{"formula": "Ni₂Ga", "sg": "P6₃/mmc, no. 194", "xc": "DFT (r2SCAN)", "states at the Fermi level per eV per atom of its element (Ni 3d)": 0.44, "states at the Fermi level per eV per atom of its element (Ga 4s)": 0.025, "states at the Fermi level per eV per atom of its element (Ga 4p)": 0.19}
{"formula": "TaV₅C₃", "sg": "C2/m, no. 12", "xc": "DFT (r2SCAN)", "states at the Fermi level per eV per atom of its element (Ta 5d)": 0.45, "states at the Fermi level per eV per atom of its element (V 3d)": 1.00, "states at the Fermi level per eV per atom of its element (C 2p)": 0.062}
{"formula": "ZnAlSb2", "sg": "I-42d", "xc": "r²SCAN+rVV10", "states at the Fermi level per eV per atom of its element (Zn 3d)": 0.040, "states at the Fermi level per eV per atom of its element (Al 3p)": 0.17, "states at the Fermi level per eV per atom of its element (Sb 5s)": 0.016, "states at the Fermi level per eV per atom of its element (Sb 5p)": 0.97}
{"formula": "CaAu₂Ge", "sg": "Pnma, no. 62", "xc": "DFT (r2SCAN)", "states at the Fermi level per eV per atom of its element (Ca 3d)": 0.37, "states at the Fermi level per eV per atom of its element (Au 5d)": 0.12, "states at the Fermi level per eV per atom of its element (Ge 4s)": 0.030, "states at the Fermi level per eV per atom of its element (Ge 4p)": 0.74}
{"formula": "Sr₂Mg₃Cu₂", "sg": "C2/m, no. 12", "xc": "DFT (r2SCAN)", "states at the Fermi level per eV per atom of its element (Sr 4d)": 0.74, "states at the Fermi level per eV per atom of its element (Cu 3d)": 0.050}
{"formula": "CaLaPtGe2", "sg": "C2/m", "xc": "DFT (r2SCAN)", "states at the Fermi level per eV per atom of its element (Ca 3d)": 0.24, "states at the Fermi level per eV per atom of its element (La 5d)": 0.54, "states at the Fermi level per eV per atom of its element (La 4f)": 0.073, "states at the Fermi level per eV per atom of its element (Pt 5d)": 0.29, "states at the Fermi level per eV per atom of its element (Ge 4s)": 0.012, "states at the Fermi level per eV per atom of its element (Ge 4p)": 0.42}
{"formula": "HfTi₂Sn", "sg": "P4/mmm, no. 123", "xc": "DFT (r2SCAN)", "states at the Fermi level per eV per atom of its element (Hf 5d)": 1.20, "states at the Fermi level per eV per atom of its element (Ti 3d)": 1.03, "states at the Fermi level per eV per atom of its element (Sn 5s)": 0.008, "states at the Fermi level per eV per atom of its element (Sn 5p)": 0.17}
{"formula": "MgAu₃Al₂", "sg": "P4/mmm, no. 123", "xc": "DFT (r2SCAN)", "states at the Fermi level per eV per atom of its element (Au 5d)": 0.069, "states at the Fermi level per eV per atom of its element (Al 3p)": 0.24}
{"formula": "MnPdRhSe₄", "sg": "Cm, no. 8", "xc": "DFT (r2SCAN)", "states at the Fermi level per eV per atom of its element (Mn 3d)": 0.19, "states at the Fermi level per eV per atom of its element (Pd 4d)": 0.51, "states at the Fermi level per eV per atom of its element (Rh 4d)": 0.22, "states at the Fermi level per eV per atom of its element (Se 4p)": 0.27}
{"formula": "LuCuSb₂", "sg": "P4/nmm, no. 129", "xc": "DFT (r2SCAN)", "states at the Fermi level per eV per atom of its element (Lu 5d)": 0.22, "states at the Fermi level per eV per atom of its element (Lu 4f)": 0.002, "states at the Fermi level per eV per atom of its element (Cu 3d)": 0.091, "states at the Fermi level per eV per atom of its element (Sb 5s)": 0.027, "states at the Fermi level per eV per atom of its element (Sb 5p)": 0.35}
{"formula": "Pd₄CuIn", "sg": "C2/m, no. 12", "xc": "DFT (r2SCAN)", "states at the Fermi level per eV per atom of its element (Pd 4d)": 0.30, "states at the Fermi level per eV per atom of its element (Cu 3d)": 0.12, "states at the Fermi level per eV per atom of its element (In 5s)": 0.096, "states at the Fermi level per eV per atom of its element (In 5p)": 0.28}
{"formula": "ThCu2Ge2", "sg": "I4/mmm", "xc": "DFT (r2SCAN)", "states at the Fermi level per eV per atom of its element (Th 6d)": 0.46, "states at the Fermi level per eV per atom of its element (Th 5f)": 0.35, "states at the Fermi level per eV per atom of its element (Cu 3d)": 0.085, "states at the Fermi level per eV per atom of its element (Ge 4s)": 0.021, "states at the Fermi level per eV per atom of its element (Ge 4p)": 0.19}